Relaxed structures from a DFT study of these cases:
- an O vacancy with added H near the interface of amorphous ZrO2 on amorphous Al2O3
- an O vacancy near the interface of amorphous ZrO2 on amorphous Al2O3

They can include metastable forms and reference structures, such as a clean host or a free molecule. Learned potentials proposed many of the starting structures, and made any amorphous part.

A periodic cell (Al52HO157Zr40, charge +2, net moment 1 μB), relaxed in r2SCAN:
250
Lattice="11 0 0 0 11 0 0 0 23.5601" pbc="T T T"
O 0.703 4.499 0.172
Zr 0.018 6.54 0.214
Zr 4.602 2.221 0.398
Zr 1.075 9.442 0.36
O 2.288 0.116 0.532
O 9.578 3.098 0.544
O 3.803 5.348 0.52
O 7.026 7.212 0.528
Zr 8.101 1.781 0.79
Zr 8.011 8.875 1.028
O 10.031 8.243 1.055
Zr 4.479 9.963 1.063
O 8.578 10.905 1.375
O 1.485 7.572 1.505
O 4.345 7.694 1.454
O 0.841 1.916 1.634
O 7.436 4.959 1.583
O 6.295 9.773 1.758
Zr 5.383 5.718 1.915
O 4.322 1.002 1.957
O 5.003 3.602 2.005
O 10.228 5.81 2.141
Zr 0.031 3.757 2.181
O 0.678 9.89 2.347
O 6.96 1.56 2.553
Zr 2.061 0.537 2.698
O 3.288 9.773 2.74
Zr 10.714 8.04 3.039
O 8.512 8.903 3.097
O 1.598 4.183 3.245
Zr 2.992 7.818 3.259
Zr 8.351 5.337 3.369
O 3.939 6.05 3.417
O 6.66 6.674 3.394
Zr 7.527 10.758 3.43
Zr 5.238 2.298 3.546
O 9.528 3.595 3.579
O 9.169 0.76 4.103
O 3.376 1.437 4.077
O 6.984 3.887 4.143
O 1.323 7.01 4.069
O 1.019 0.78 4.418
O 9.453 6.958 4.387
O 6.086 9.566 4.411
O 4.425 3.779 4.669
Zr 2.703 4.883 4.728
Zr 7.517 7.943 4.851
O 10.965 8.952 4.934
Zr 8.457 2.482 5.014
O 6.609 1.388 5.154
O 3.553 8.333 5.36
Zr 10.482 10.836 5.46
O 7.605 5.965 5.649
O 8.497 9.755 5.573
Zr 5.916 4.707 5.838
Zr 2.456 1.384 5.854
O 1.952 3.331 5.979
Zr 10.956 7.118 6.075
Zr 4.972 9.661 6.129
O 10.051 1.924 6.256
O 10.245 5.126 6.292
O 1.683 5.862 6.329
O 4.239 5.85 6.257
O 4.276 0.573 6.406
O 7.622 3.459 6.661
O 6.594 8.393 6.659
O 1.412 10.911 6.75
O 4.98 3.308 7.105
Zr 3.122 7.261 7.138
Zr 6.059 1.621 7.433
Zr 0.698 4.161 7.426
O 1.232 8.155 7.381
Zr 8.5 5.275 7.493
O 10.091 10.392 7.484
O 9.451 7.381 7.557
Zr 7.991 9.729 7.558
O 7.99 0.833 7.744
O 6.393 5.452 7.886
O 3.887 8.969 7.934
O 5.981 10.5 7.902
Zr 9.848 1.533 8.313
O 0.971 2.263 8.356
O 9.796 3.753 8.418
Zr 0.941 9.927 8.454
Zr 5.033 4.397 8.842
O 0.722 5.727 8.757
O 2.955 4.014 8.865
O 4.396 1.425 9.066
O 6.446 2.836 9.198
O 3.808 6.437 9.301
O 8.605 5.767 9.492
O 8.602 9.205 9.469
Zr 4.449 10.259 9.47
O 2.422 10.886 9.48
O 10.805 0.218 9.694
Zr 2.46 2.02 9.786
Zr 9.705 7.4 9.863
O 9.096 2.062 10.134
Zr 2.034 5.497 10.174
O 0.62 8.416 10.171
O 5.858 8.637 10.15
Zr 9.325 4.071 10.565
O 5.963 0.052 10.713
Zr 5.701 2.025 10.919
O 1.699 3.721 10.885
O 5.104 4.27 10.983
Zr 4.603 7.357 10.986
O 3.471 9.063 11.087
Zr 7.469 9.65 11.139
O 10.65 5.831 11.157
Zr 10.265 0.934 11.498
O 3.771 1.788 11.48
O 8.619 7.805 11.567
O 1.331 1.433 11.747
O 7.777 4.226 11.694
O 2.859 6.505 11.9
O 8.294 0.342 11.961
Zr 1.507 8.899 11.97
O 10.338 3.016 12.08
O 6.156 6.573 12.142
Al 6.228 4.793 12.24
Al 1.045 3.259 12.415
O 10.944 10.078 12.39
O 6.435 2.134 12.845
Al 2.784 1.227 12.883
Al 10.718 6.108 12.905
Al 7.595 7.289 13.021
O 7.066 9.058 13.061
O 0.866 7.444 13.241
O 0.894 4.832 13.329
H 4.011 3.638 13.398
Al 8.086 1.381 13.463
O 9.007 6.035 13.548
O 2.091 10.505 13.481
O 2.229 2.803 13.689
O 4.257 0.585 13.751
O 9.9 0.924 13.767
Al 2.57 6.583 13.772
O 6.516 4.591 14.004
O 3.389 8.211 14.035
Al 0.289 10.754 14.137
Al 5.594 1.542 14.3
Al 8.249 4.565 14.33
O 8.628 2.871 14.376
O 4.303 5.859 14.414
Al 3.604 10.025 14.467
O 7.011 0.474 14.632
Al 6.851 9.694 14.705
O 6.794 7.251 14.797
Al 1.519 4.111 14.952
Al 4.854 7.527 15.031
Al 10.199 2.179 15.116
O 0.8 1.199 15.22
Al 5.235 4.568 15.236
O 5.192 9.384 15.189
O 1.968 5.848 15.336
O 10.716 9.681 15.404
O 10.795 3.869 15.533
O 5.179 2.736 15.568
O 8.138 9.197 15.807
O 8.354 5.2 16.013
O 3.141 10.864 15.989
Al 8.112 7.361 16.07
O 2.388 3.22 16.243
Al 2.175 1.373 16.273
O 9.895 7.1 16.323
O 9.502 1.243 16.439
Al 9.22 10.435 16.555
Al 10.185 5.225 16.659
O 4.255 7.279 16.704
Al 10.979 8.475 16.679
O 5.714 4.869 17.004
Al 2.232 6.306 17.041
Al 5.445 2.412 17.366
O 1.562 7.974 17.356
Al 4.181 10.431 17.381
O 7.178 2.884 17.543
Al 7.502 4.703 17.515
O 0.645 5.587 17.581
O 7.254 7.134 17.618
O 5.299 0.731 17.698
Al 8.435 1.679 17.741
O 7.934 0.004 17.785
O 10.259 9.704 17.816
Al 5.501 7.601 17.904
O 2.455 1.542 17.983
Al 2.482 3.402 18.031
O 9.522 4.412 18.145
O 5.387 9.321 18.109
O 3.099 5.212 18.155
O 2.81 10.105 18.474
O 4.327 3.177 18.597
Al 4.812 4.984 18.644
Al 6.707 10.312 18.807
Al 1.999 8.665 18.934
O 1.07 3.565 19.129
Al 0.062 5.072 19.24
O 7.508 5.138 19.248
O 9.079 2.052 19.305
O 5.238 6.603 19.308
Al 7.91 7.005 19.417
Al 10.582 10.394 19.421
Al 2.54 0.539 19.536
O 7.511 8.887 19.593
O 9.639 6.887 19.662
O 0.724 0.672 19.757
Al 8.728 3.842 19.763
O 0.556 9.002 19.883
O 2.945 7.926 20.199
O 6.603 0.423 20.271
O 1.009 6.239 20.258
Al 0.842 2.357 20.402
O 2.612 2.043 20.514
O 5.233 4.451 20.453
Al 3.868 3.231 20.621
Al 10.891 7.562 20.65
O 9.336 10.768 20.569
Al 8.176 1.265 20.688
O 10.175 4.201 20.753
O 3.636 10.659 20.799
O 7.716 3.018 20.988
Al 2.599 6.316 21.041
Al 5.695 6.09 21.129
O 7.204 7.016 21.134
Al 7.173 8.759 21.323
Al 5.197 0.288 21.445
O 2.876 4.544 21.372
Al 3.883 8.898 21.387
O 4.967 2.232 21.613
O 5.577 9.376 21.664
Al 6.303 3.464 21.83
O 4.304 6.944 21.904
O 0.36 2.41 22.125
Al 9.452 10.63 22.324
O 0.053 8.061 22.352
O 8.409 1.032 22.468
O 6.384 5.081 22.535
Al 10.288 3.852 22.58
O 8.325 9.284 22.562
O 1.965 6.385 22.768
O 9.391 5.51 22.959
O 0.013 10.931 23.048
Al 2.46 4.532 23.149
O 3.101 8.873 23.087
O 5.084 0.328 23.224
O 2.716 2.756 23.439
Al 1.224 1.508 23.46
O 6.538 2.712 23.487
Al 7.712 5.697 23.509
Al 3.458 7.076 23.558

A periodic cell (Al52HO157Zr40, charge +3), relaxed in r2SCAN:
250
Lattice="11 0 0 0 11 0 0 0 23.5601" pbc="T T T"
O 0.699 4.506 0.173
Zr 0.016 6.547 0.208
Zr 4.598 2.225 0.383
Zr 1.077 9.449 0.356
O 2.291 0.124 0.531
O 9.575 3.104 0.542
O 3.796 5.36 0.523
O 7.025 7.222 0.522
Zr 8.103 1.786 0.779
Zr 8.018 8.876 1.026
O 10.043 8.257 1.059
Zr 4.488 9.968 1.053
O 4.35 7.703 1.443
O 8.578 10.913 1.392
O 1.496 7.576 1.51
O 0.842 1.919 1.636
O 7.44 4.975 1.571
O 6.303 9.776 1.756
O 4.33 1.017 1.949
Zr 5.384 5.732 1.9
O 5.007 3.616 1.992
O 10.229 5.827 2.143
Zr 0.039 3.761 2.172
O 0.695 9.892 2.354
O 6.981 1.581 2.57
Zr 2.072 0.537 2.694
O 3.304 9.782 2.732
Zr 10.721 8.041 3.041
O 8.521 8.908 3.099
O 1.604 4.187 3.239
Zr 2.991 7.829 3.234
Zr 8.354 5.355 3.346
O 3.946 6.07 3.411
O 6.669 6.688 3.395
Zr 7.544 10.768 3.406
Zr 5.243 2.324 3.528
O 9.535 3.612 3.576
O 9.168 0.767 4.135
O 3.415 1.402 4.09
O 6.99 3.912 4.138
O 1.338 7.004 4.078
O 1.03 0.798 4.415
O 9.457 6.97 4.399
O 6.103 9.608 4.42
O 4.414 3.796 4.654
Zr 2.692 4.918 4.718
Zr 7.518 7.962 4.855
O 10.992 8.962 4.935
Zr 8.482 2.509 5.007
O 6.603 1.43 5.187
O 3.565 8.382 5.36
Zr 10.505 10.841 5.461
O 8.533 9.734 5.59
O 7.585 6.001 5.678
Zr 2.47 1.419 5.84
Zr 5.901 4.737 5.819
O 1.944 3.357 5.974
Zr 10.949 7.134 6.084
Zr 4.979 9.707 6.131
O 4.229 5.879 6.234
O 10.085 1.965 6.262
O 10.223 5.145 6.305
O 1.674 5.884 6.347
O 4.274 0.62 6.481
O 7.612 3.481 6.644
O 6.583 8.437 6.669
O 1.427 10.953 6.758
O 4.959 3.323 7.088
Zr 3.132 7.311 7.11
Zr 6.111 1.666 7.35
Zr 0.693 4.189 7.415
O 1.238 8.18 7.384
Zr 8.47 5.292 7.5
O 10.123 10.401 7.493
O 9.439 7.402 7.576
Zr 8.01 9.737 7.56
O 8.026 0.843 7.7
O 6.353 5.463 7.891
O 3.894 9.011 7.941
O 5.999 10.564 7.921
Zr 9.866 1.526 8.3
O 0.981 2.305 8.395
O 9.776 3.751 8.428
Zr 0.991 9.953 8.452
O 2.892 4.087 8.81
Zr 5.001 4.381 8.817
O 0.647 5.752 8.759
O 6.547 2.902 9.108
O 4.429 1.587 9.234
O 3.79 6.477 9.303
O 2.481 10.969 9.45
O 8.587 5.777 9.506
O 8.62 9.229 9.477
Zr 4.488 10.334 9.457
O 10.854 0.233 9.696
Zr 2.456 2.09 9.768
Zr 9.725 7.408 9.845
O 9.08 2.027 10.119
Zr 2.001 5.569 10.149
O 5.859 8.7 10.148
O 0.65 8.414 10.176
Zr 9.303 4.056 10.513
O 5.962 0.116 10.746
Zr 5.997 2.109 10.875
O 1.872 3.793 10.965
O 5.053 4.235 10.992
Zr 4.586 7.415 10.963
O 10.654 5.816 11.14
O 3.471 9.12 11.082
Zr 7.481 9.665 11.141
Zr 10.295 0.939 11.492
O 7.619 3.989 11.504
O 8.64 7.822 11.565
O 1.423 1.457 11.705
O 3.891 2.071 11.69
H 3.83 3.034 11.836
O 2.836 6.568 11.881
O 8.306 0.369 11.952
O 10.391 3.035 11.997
Zr 1.518 8.896 11.984
O 6.179 6.575 12.071
Al 6.236 4.812 12.187
Al 1.073 3.305 12.418
O 10.955 10.097 12.378
O 6.452 2.107 12.888
Al 10.702 6.106 12.886
Al 2.758 1.242 12.971
Al 7.594 7.291 12.998
O 7.067 9.058 13.049
O 0.832 7.449 13.242
O 0.901 4.863 13.339
Al 8.094 1.373 13.483
O 8.971 5.967 13.468
O 2.074 10.513 13.503
O 9.926 0.949 13.747
O 2.21 2.824 13.712
O 4.246 0.561 13.754
Al 2.53 6.569 13.765
O 6.516 4.587 13.944
O 3.355 8.197 14.033
Al 0.28 10.751 14.149
Al 5.597 1.504 14.31
O 8.644 2.876 14.364
Al 8.236 4.556 14.351
O 4.296 5.826 14.366
Al 3.589 10.005 14.482
O 7.025 0.45 14.649
Al 6.846 9.673 14.703
O 6.797 7.23 14.769
Al 1.526 4.106 14.97
Al 4.836 7.508 15.01
Al 10.207 2.179 15.129
O 0.795 1.186 15.243
Al 5.262 4.59 15.227
O 5.184 9.357 15.159
O 1.975 5.842 15.348
O 10.691 9.671 15.393
O 5.16 2.766 15.508
O 10.795 3.872 15.534
O 8.126 9.176 15.808
O 8.34 5.211 16.005
O 3.124 10.847 15.998
Al 8.104 7.348 16.067
Al 2.164 1.36 16.303
O 2.379 3.207 16.262
O 9.893 7.09 16.298
O 9.476 1.231 16.423
Al 9.205 10.421 16.553
Al 10.185 5.226 16.658
O 4.274 7.263 16.689
Al 10.974 8.469 16.672
O 5.716 4.857 16.995
Al 2.219 6.301 17.052
Al 5.427 2.447 17.326
O 1.561 7.976 17.35
Al 4.175 10.45 17.394
O 7.171 2.882 17.507
Al 7.512 4.695 17.52
O 5.279 0.766 17.615
O 0.633 5.592 17.59
O 7.253 7.127 17.617
Al 8.409 1.666 17.729
O 10.256 9.7 17.808
O 7.926 10.985 17.785
Al 5.502 7.609 17.899
O 2.447 1.538 18.006
Al 2.477 3.4 18.046
O 9.497 4.412 18.128
O 5.392 9.335 18.107
O 3.092 5.219 18.165
O 2.81 10.106 18.485
O 4.322 3.184 18.59
Al 4.809 4.99 18.644
Al 6.733 10.276 18.827
Al 1.994 8.665 18.932
O 1.056 3.57 19.132
Al 0.047 5.081 19.249
O 9.055 2.049 19.29
O 7.496 5.126 19.253
O 5.243 6.61 19.305
Al 7.907 6.985 19.423
Al 10.579 10.394 19.414
Al 2.532 0.537 19.554
O 7.521 8.861 19.608
O 9.64 6.862 19.658
O 0.716 0.671 19.769
Al 8.72 3.831 19.761
O 0.547 8.998 19.876
O 2.941 7.926 20.195
O 6.598 0.417 20.259
O 1.004 6.239 20.264
Al 0.837 2.361 20.405
O 2.606 2.048 20.522
O 5.229 4.453 20.451
Al 3.865 3.234 20.622
Al 10.885 7.561 20.647
O 9.327 10.765 20.558
Al 8.169 1.262 20.684
O 10.164 4.197 20.748
O 3.634 10.66 20.806
O 7.716 3.013 20.994
Al 2.595 6.318 21.038
Al 5.686 6.088 21.131
O 7.209 6.998 21.149
Al 7.173 8.741 21.339
Al 5.199 0.286 21.44
O 2.875 4.549 21.375
Al 3.882 8.897 21.384
O 4.966 2.232 21.61
O 5.579 9.372 21.662
Al 6.3 3.466 21.827
O 4.299 6.949 21.903
O 0.355 2.416 22.128
O 0.046 8.067 22.349
Al 9.458 10.627 22.311
O 8.407 1.023 22.465
O 6.366 5.079 22.543
Al 10.284 3.857 22.576
O 8.331 9.282 22.565
O 1.959 6.392 22.767
O 9.392 5.518 22.954
O 0.013 10.935 23.047
Al 2.457 4.539 23.149
O 3.097 8.88 23.085
O 5.092 0.332 23.219
O 2.712 2.764 23.44
Al 1.224 1.515 23.459
O 6.538 2.713 23.486
Al 7.707 5.708 23.49
Al 3.452 7.083 23.554

A periodic cell (Al52HO157Zr40, charge +3), relaxed in r2SCAN:
250
Lattice="11 0 0 0 11 0 0 0 23.5601" pbc="T T T"
O 0.702 4.502 0.179
Zr 0.018 6.542 0.214
Zr 1.077 9.443 0.349
Zr 4.601 2.218 0.387
O 2.29 0.121 0.529
O 9.574 3.105 0.547
O 3.802 5.354 0.524
O 7.027 7.221 0.531
Zr 8.102 1.784 0.784
Zr 8.017 8.878 1.021
O 10.036 8.246 1.057
Zr 4.487 9.967 1.061
O 8.581 10.914 1.396
O 1.488 7.573 1.518
O 4.345 7.695 1.453
O 0.837 1.917 1.633
O 7.436 4.972 1.577
O 6.303 9.775 1.753
Zr 5.38 5.721 1.913
O 4.338 1.001 1.952
O 5.005 3.608 1.995
O 10.224 5.813 2.143
Zr 0.029 3.755 2.179
O 0.682 9.89 2.345
O 6.969 1.573 2.564
Zr 2.059 0.535 2.684
O 3.295 9.777 2.741
Zr 10.714 8.053 3.04
O 8.519 8.907 3.097
Zr 2.976 7.818 3.229
O 1.586 4.18 3.261
Zr 8.361 5.348 3.349
O 3.932 6.061 3.428
O 6.652 6.675 3.404
Zr 7.542 10.769 3.412
Zr 5.236 2.313 3.531
O 9.527 3.605 3.583
O 3.363 1.467 4.049
O 9.163 0.781 4.135
O 6.987 3.9 4.129
O 1.318 7.011 4.083
O 1.02 0.768 4.418
O 9.456 6.968 4.391
O 6.094 9.589 4.4
O 4.416 3.803 4.648
Zr 2.683 4.898 4.731
Zr 7.519 7.956 4.843
O 10.965 8.967 4.942
Zr 8.456 2.507 5.024
O 6.593 1.424 5.182
O 3.55 8.35 5.356
Zr 10.481 10.845 5.47
O 7.603 5.982 5.647
O 8.498 9.763 5.583
Zr 2.457 1.402 5.822
Zr 5.915 4.744 5.79
O 1.936 3.333 6.005
Zr 10.941 7.116 6.072
Zr 4.976 9.681 6.105
O 10.055 1.965 6.287
O 10.214 5.121 6.299
O 4.217 5.844 6.299
O 1.662 5.871 6.347
O 4.275 0.598 6.378
O 6.583 8.407 6.649
O 7.57 3.481 6.659
O 1.397 10.977 6.788
O 4.931 3.334 7.059
Zr 3.103 7.309 7.103
Zr 6.039 1.646 7.388
Zr 0.666 4.159 7.435
O 1.211 8.18 7.38
Zr 8.47 5.299 7.496
O 10.076 10.417 7.494
O 9.433 7.381 7.556
Zr 7.975 9.745 7.553
O 7.958 0.864 7.76
O 6.357 5.492 7.859
O 3.869 9.003 7.936
O 5.966 10.524 7.868
Zr 9.825 1.531 8.326
O 9.717 3.758 8.437
O 0.908 2.329 8.499
Zr 0.945 9.952 8.465
Zr 4.948 4.439 8.712
O 0.606 5.744 8.748
O 2.868 4.086 8.805
O 4.389 1.447 9.039
O 6.341 2.977 9.207
O 3.773 6.472 9.326
Zr 4.451 10.296 9.447
O 8.569 5.792 9.507
O 8.611 9.195 9.452
O 2.421 10.922 9.494
O 10.782 0.205 9.711
Zr 2.491 2.054 9.8
Zr 9.729 7.396 9.829
O 9.038 2.046 10.146
Zr 1.954 5.598 10.15
O 0.659 8.393 10.174
O 5.862 8.672 10.158
Zr 9.243 4.065 10.53
O 6.043 0.091 10.63
Zr 5.82 2.019 10.932
O 2.03 3.844 11.029
Zr 4.585 7.417 10.99
O 10.671 5.817 11.132
O 3.481 9.116 11.096
Zr 7.51 9.655 11.131
O 4.89 4.306 11.198
Zr 10.288 0.97 11.497
O 3.869 1.819 11.495
H 3.99 4.124 11.531
O 7.534 4.06 11.494
O 8.662 7.816 11.567
O 1.385 1.503 11.699
O 2.833 6.562 11.89
O 8.316 0.346 11.98
O 10.407 3.095 11.969
Zr 1.515 8.912 11.984
O 6.179 6.581 12.112
Al 6.229 4.835 12.315
Al 1.108 3.317 12.402
O 10.968 10.116 12.374
Al 2.825 1.27 12.886
O 6.436 2.107 12.894
Al 10.712 6.104 12.881
Al 7.617 7.302 13.004
O 7.082 9.062 13.044
O 0.829 7.458 13.241
O 0.923 4.874 13.339
Al 8.1 1.369 13.486
O 8.983 5.959 13.47
O 2.103 10.532 13.473
O 9.95 0.975 13.739
O 2.25 2.826 13.695
O 4.268 0.587 13.771
Al 2.515 6.575 13.763
O 6.538 4.574 14.031
O 3.361 8.195 14.03
Al 0.312 10.776 14.139
Al 5.611 1.513 14.345
O 8.653 2.876 14.36
Al 8.269 4.56 14.386
O 4.318 5.811 14.361
Al 3.604 10.022 14.467
O 7.04 0.455 14.662
Al 6.861 9.673 14.699
O 6.824 7.239 14.773
Al 1.548 4.104 14.958
Al 4.844 7.508 15
Al 10.226 2.189 15.128
O 5.196 9.355 15.137
O 0.811 1.201 15.245
Al 5.255 4.586 15.281
O 1.992 5.844 15.35
O 10.715 9.691 15.383
O 10.808 3.884 15.528
O 5.171 2.757 15.558
O 8.143 9.188 15.81
O 8.367 5.217 16.029
O 3.147 10.851 15.996
Al 8.125 7.361 16.075
Al 2.191 1.37 16.288
O 2.397 3.217 16.259
O 9.914 7.103 16.294
O 9.492 1.246 16.423
Al 9.221 10.435 16.551
Al 10.205 5.235 16.666
O 4.286 7.251 16.678
Al 10.995 8.485 16.66
O 5.731 4.87 17.025
Al 2.236 6.306 17.052
O 1.576 7.981 17.348
Al 5.448 2.429 17.368
Al 4.175 10.448 17.403
O 7.186 2.89 17.531
Al 7.527 4.71 17.54
O 0.65 5.598 17.597
O 7.268 7.125 17.619
O 5.306 0.744 17.67
Al 8.435 1.679 17.738
O 7.944 0 17.787
O 10.274 9.709 17.801
Al 5.513 7.6 17.893
O 2.471 1.539 17.996
Al 2.489 3.401 18.045
O 9.515 4.421 18.142
O 5.394 9.325 18.088
O 3.106 5.218 18.167
O 2.811 10.108 18.488
O 4.333 3.182 18.605
Al 4.818 4.991 18.661
Al 6.718 10.303 18.805
Al 1.998 8.665 18.936
O 1.067 3.568 19.129
O 9.077 2.056 19.302
Al 0.062 5.08 19.252
O 7.511 5.136 19.271
O 5.252 6.614 19.308
Al 7.913 7.002 19.428
Al 10.584 10.397 19.412
Al 2.536 0.541 19.552
O 7.511 8.879 19.594
O 9.644 6.881 19.664
O 0.721 0.677 19.76
Al 8.732 3.839 19.773
O 0.553 9.003 19.879
O 2.945 7.927 20.199
O 6.603 0.422 20.263
O 1.009 6.243 20.269
Al 0.838 2.363 20.404
O 2.608 2.049 20.523
O 5.231 4.459 20.459
Al 3.867 3.235 20.628
O 9.334 10.767 20.558
Al 8.175 1.264 20.686
Al 10.892 7.567 20.653
O 10.179 4.202 20.756
O 3.636 10.663 20.806
O 7.719 3.015 20.995
Al 2.6 6.319 21.045
Al 5.699 6.096 21.134
O 7.213 7.017 21.149
Al 7.175 8.761 21.326
Al 5.201 0.287 21.441
O 2.875 4.548 21.379
Al 3.884 8.9 21.386
O 4.97 2.234 21.614
O 5.579 9.378 21.662
Al 6.305 3.468 21.831
O 4.305 6.948 21.905
O 0.357 2.414 22.129
Al 9.461 10.631 22.31
O 0.058 8.069 22.355
O 8.413 1.027 22.468
O 6.381 5.084 22.539
Al 10.288 3.855 22.583
O 8.331 9.289 22.562
O 1.965 6.39 22.775
O 9.394 5.517 22.959
O 0.017 10.933 23.045
O 3.102 8.876 23.088
O 5.09 0.328 23.22
Al 2.46 4.535 23.154
O 2.715 2.759 23.442
Al 1.226 1.512 23.457
O 6.539 2.714 23.488
Al 7.711 5.709 23.5
Al 3.463 7.078 23.553
